HISS run on O_i near the a-HfO2/a-In2O3 interface, at a depth of 1.0 Å in amorphous In2O3 from interface 1, first shell of 1 Hf + 2 In for defect charge +2 and 2 Hf + 2 In for -2 (remark: one site in one model; a metastable level in HSE06; the glass itself may hold the carrier; the defect moves or rebonds away from this site; not converged with the cell's size; the same calculation in HSE06 missed its lab check) finished: trap energy ET − EV for the +2/+1 transition, with respect to the a-In2O3 valence band = 2.24 eV